{"compound": "Hf at the coincidence interface of Rh(111) with Ti-terminated TiN(111)", "system": "most stable site, one solute atom per 1.00 nm², matched at 16:13 surface cells, rotated by 13.9°, TiN strained by -0.4% and -0.4%", "method": "r2SCAN meta-GGA", "remark": "an idealized interface, with no sites tried inside the TiN", "distance between the hafnium solute and its closest rhodium neighbor [Å]": 2.69, "Q_Bader(Hf solute) [e]": 1.76, "Hirshfeld magnetic moment on the Hf solute atom [Bohr magnetons]": 0.00, "hafnium solute atomic volume from Voronoi analysis [Å^3]": 14.4}